DFT results

## Zr3SSe4Te (P3m1, no. 156)
PBE+D3(BJ) results
volume: 24.5 A^3/atom